Crystal, Symmetry, System, Method, Remark, ΔE_sub [eV]
Pb5S5SeSn, "P3m1, no. 156", "Ag on the Sn site (Ag_Sn), 1 in 4", r2SCAN, doubtful, 0.65
AgAl3Ni2, "P3m1, no. 156", "Co on the Ni site (Co_Ni) (6-fold site), 1 in 8", HSE06, -, 0.96
SSeTe2Zn4, "R3m, no. 160", "Al on the Zn site (Al_Zn) (next to 3 S and 1 Te), 1 in 16", PET-OMat-S (machine-learned potential), -, 0.44
Cu2SnTe3, "Imm2, no. 44", "Hg on the Cu site (Hg_Cu), 1 in 10", HSE06, doubtful: it includes the strain energy of another functional's geometry, 0.58
magnesium orthovanadate (Mg3V2O8), "Cmce, no. 64", "Se on the O site (Se_O) (site 1 of 3), 1 in 16", PBEsol, -, 5.15
Nb3Se5, "P1, no. 1", "S on the Se site (S_Se) (site 4 of 10), 1 in 30", vdW-DF3-opt2, doubtful: it includes the strain energy of another functional's geometry, -0.61
GaIn5Sb6, "Cm, no. 8", "Te on the Sb site (Te_Sb) (site 4 of 6), 1 in 18", vdW-DF2, doubtful: it includes the strain energy of another functional's geometry, -0.53
HgPb3Sn2Te6, "Pm, no. 6", "Ga on the Pb site (Ga_Pb) (site 2 of 3), 1 in 6", LDA, doubtful: it includes the strain energy of another functional's geometry, 0.50
cubic Laves phase Cr2Nb, -, "Sn on the Nb site (Sn_Nb), 1 in 8", r2SCAN, -, 0.13
barium silicide (BaSi2), "R-3m, no. 166", "Sr on the Ba site (Sr_Ba), 1 in 8", mBEEF, -, -0.04
Al2As7In5, "I-4m2, no. 119", "Cd on the In site (Cd_In) (site 3 of 3), 1 in 10", r2SCAN, -, 1.09
In3P2O8, I-43d, "Si substituting for P, 1 in 8", PBEsol, -, 0.55
Se2TeZn3, "C222, no. 21", "Fe on the Zn site (Fe_Zn) (next to 3 Se and 1 Te), 1 in 12", PET-OMat-S (machine-learned potential), -, 1.50
gold (Au), "Fm-3m, no. 225", "substitutional Nb (Nb_Au), 1 in 27", r2SCAN+SOC, doubtful, 0.40
Co4FeTa, "F-43m, no. 216", "Nb on the Ta site (Nb_Ta), 1 in 4", vdW-DF-cx, doubtful: it includes the strain energy of another functional's geometry, 0.17
CuIn, "P63/mmc, no. 194", "Sn on the In site (Sn_In), 1 in 12", PET-MAD-S 1.6 (machine-learned potential), -, 0.23
pyrochlore calcium pyrotantalate, -, "Zn on the Ca site (Zn_Ca), 1 in 8", r2SCAN, -, 4.01
Mg2SiO4, Fd-3m, "Te substituting for Mg, 1 in 8", r2SCAN, -, 8.66
Ta4WSe10, -, "Sb substituting for Ta (site 4 of 4) in a sheet, 1 in 8", MACE-MPA-0 (machine-learned potential), -, 2.91
InRhF6, R-3, "Ni substituting for Rh, 1 in 4", AM05, -, -0.21
Ti8GaC4, C2/m, "Sc substituting for Ti (site 2 of 2), 1 in 16", PET-OMat-S (machine-learned potential), -, 0.31
La6In2NO, Fm-3m, "Ge substituting for In, 1 in 8", r2SCAN, doubtful, -0.04
Y8SiAs4S3, R-3m, "Sb substituting for As (site 1 of 2), 1 in 8", SG4, doubtful: it includes the strain energy of another functional's geometry, 1.12
Mg2ZnGa9, P4/mmm, "Sn substituting for Ga (site 3 of 4), 1 in 18", MS-B86bl, doubtful: it includes the strain energy of another functional's geometry, 0.36
Al2CoLaMg, "P4/mmm, no. 123", "Ni on the Co site (Ni_Co), 1 in 8", AM05, doubtful: it includes the strain energy of another functional's geometry, 0.00
spinel ZnGa2O4, Fd-3m, "Hf substituting for Zn, 1 in 8", r2SCAN, doubtful, 0.03
Ge9SiSn2, "P3m1, no. 156", "In on the Ge site (In_Ge) (site 7 of 9), 1 in 36", r2SCAN, doubtful, 0.43
IrPtSi, "F-43m, no. 216", "Bi on the Si site (Bi_Si), 1 in 8", PET-MAD-S 1.6 (machine-learned potential), -, 4.59
IrLaNSi, "P4/nmm, no. 129", "C on the N site (C_N), 1 in 8", r2SCAN, -, 2.39
InGa3Te3Se, P3m1, "Hg substituting for Ga (site 1 of 3), 1 in 12", HSE06+D3(BJ), doubtful: it includes the strain energy of another functional's geometry, 1.20
Al5As7In2, "Cm, no. 8", "Zn on the Al site (Zn_Al) (site 2 of 5), 1 in 15", PET-OMAD-S (machine-learned potential), -, 0.81
GeHf2O8Sn, "Cmm2, no. 35", "Pb on the Sn site (Pb_Sn), 1 in 4", r2SCAN+SOC, -, 3.12